Simulation summary

According to r2SCAN, ZrRe₁₅O₃₂ (space group C2, monoclinic) has an E_form of -1.73 eV per atom. At the r2SCAN level, stishovite (SiO2) (space group P42/mnm) shows an E_form of -2.88 eV per atom. When it is measured, the formation enthalpy is -874.4 kJ/mol, or -3.0207 eV/atom (stishovite, 298 K). According to r2SCAN, CsCuZnTe₂ (space group I4̄m2, tetragonal) has an E_form of -0.67 eV per atom. According to r2SCAN, Ag₇V₈O₂₄ (space group C2, monoclinic) has an E_form of -1.86 eV per atom. According to r2SCAN0, Sr₃Y₈CuF₃₂ (space group Cm, monoclinic) has an E_form of -4.33 eV per atom. According to r2SCAN, Ba₇Nb₆O₂₁ (space group R3̄m, rhombohedral) has an E_form of -3.18 eV per atom. At the r2SCAN level, TaPd24Cu2Zn10Al11 (space group P-3m1) shows an E_form of -0.68 eV per atom. According to r2SCAN, RuOs₃Al₄Si₂ (space group Amm2, orthorhombic) has an E_form of -0.64 eV per atom.